Crystal & Method & Smallest bond length between C of the adsorbate and Rh of the surface [angstrom] & r$_{max}$(C–H), adsorbate-internal bonds [angstrom] & Longest intra-adsorbate C-C bond length [angstrom] \\
\hline
CH$_3$CCH/Rh(100) & rev-vdW-DF2 & 2.06 & 1.11 & 1.51 \\